DFT results

We ran DD-PBE0 on HSE06 geometries on a vacancy of In next to a vacancy of O in bixbyite In2O3 (Ia-3) (charge 0, spin 1/2, on the In site with 6 O at a mean 2.19 Å, about C1 symmetry, nucleus: In with 6 O at 2.09 to 2.22 Å, 2.17 Å from the atom with the most spin) (remark: this charge is never the stable one) and found that its quadrupole coupling eQVzz/h of ¹¹⁵In is -166 MHz and its net spin on the atom (in its Voronoi cell) is -0.008 electrons. When zinc on the gallium site in InGaZnO4 (P2/m) (Ga and Zn ordered in rows, charge +1, spin 1, about Cs symmetry, nucleus: In with 6 O at 2.16 to 2.23 Å, 4.68 Å from the atom with the most spin) is calculated with r²SCAN on HSE06 geometries (remark: a mean over unlike nuclei or directions), the quadrupole coupling eQVzz/h of ¹¹⁵In is 186 MHz and the net spin on the atom (in its Voronoi cell) is -0.002 electrons.